First-principles data

Q: What does r²SCAN give for Ca2MoO5 (P21/c, monoclinic) (NSP calculation)?
A: The formation energy is -2.86 eV per atom.

Task: estimate the r²SCAN result for ThMn2AlGe (I4mm).
Answer: modulus of rigidity 57 GPa and modulus of elasticity in tension 140 GPa

Task: estimate the r²SCAN result for Sc3N (P-3m1).
Answer: modulus of rigidity 51 GPa and modulus of elasticity in tension 127 GPa

Task: estimate the r²SCAN result for a (001)-oriented surface of Zr3RuO (Cmcm, orthorhombic).
Answer: WF 3.30 eV

Q: What does r²SCAN give for a (001)-oriented surface of CsTi3Bi3 (Immm, orthorhombic)?
A: The WF is 2.03 eV.

Task: estimate the r²SCAN result for ZnBe3Se4 (P-43m, cubic).
Answer: formation energy -0.89 eV per atom

Task: estimate the r2SCAN+rVV10 result for SbSiTe4 (P-3, trigonal).
Answer: formation energy -0.06 eV per atom

Q: What does r2SCAN+rVV10 give for Zr2As2Te (Immm, orthorhombic)?
A: The formation energy is -1.03 eV per atom.